detachment of CH3CH from surface-bound Ru(CH3CH), with both CH3CH and Ru staying adsorbed, on Ru(10-11) was studied in harmonic transition-state theory on optB88-vdW//rev-vdW-DF2 (remark: the same calculation in rev-vdW-DF2 missed its lab check on barriers; an earlier saddle may be higher), where its log₁₀ of the forward rate constant k_f (s⁻¹) at 200 °C equals 10.3, its log₁₀ of the forward rate constant k_f (s⁻¹) at 300 °C equals 10.8, its log₁₀ of the forward rate constant k_f (s⁻¹) at 400 °C equals 11.1 and its log10 of the reverse rate constant in s⁻¹ at 300 °C, per site at unit coverages equals 8.0.

Within harmonic transition-state theory on r2SCAN+rVV10//rev-vdW-DF2, the reaction Al(acac)(CH3)2* → Al(CH3)2* + acac* on Mo(110) (acac: acetylacetonate) (remark: the same calculation in rev-vdW-DF2 missed its lab check on barriers) is found to have a log₁₀ of the forward rate constant k_f (s⁻¹) at 200 °C of 7.7, a log₁₀ of the forward rate constant k_f (s⁻¹) at 300 °C of 8.8, a log₁₀ of the forward rate constant k_f (s⁻¹) at 400 °C of 9.5, a log10 of the reverse rate constant in s⁻¹ at 300 °C, per site at unit coverages of 11.4 and a log₁₀ of the surface reaction probability per collision from the gas phase at 300 °C of 0.0.